{"formula": "silver tetrathioarsenate (Ag3AsS4)", "sg": "Pmn21", "case": "Ru on the Ag site (Ru_Ag) (site 2 of 2), 1-in-12 replacement", "xc": "r2SCAN", "calculated highest occupied to lowest unoccupied eigenvalue gap [eV]": 0.000}